First-principles data

1. monoclinic La₈CoNi₂ (C2/m, No. 12): r²SCAN elastic stiffness C46 -1.7 GPa
2. tetragonal Ti₂MoSb (P4/mmm, No. 123): r²SCAN elastic stiffness C11 225 GPa, elastic stiffness C12 129 GPa, elastic stiffness C13 91.4 GPa, elastic stiffness C33 306 GPa, elastic stiffness C44 68.1 GPa, elastic stiffness C66 69.4 GPa
3. CoNi5Al6 (Cmmm): r²SCAN elastic stiffness C11 331 GPa, elastic stiffness C12 55.2 GPa, elastic stiffness C13 137 GPa, elastic stiffness C22 331 GPa, elastic stiffness C23 137 GPa, elastic stiffness C33 244 GPa
4. tetragonal Ca₂MgAu₂ (P4/mbm, No. 127): r²SCAN elastic stiffness C11 70.1 GPa, elastic stiffness C12 43.0 GPa, elastic stiffness C13 44.7 GPa, elastic stiffness C33 69.7 GPa, elastic stiffness C44 29.0 GPa, elastic stiffness C66 26.6 GPa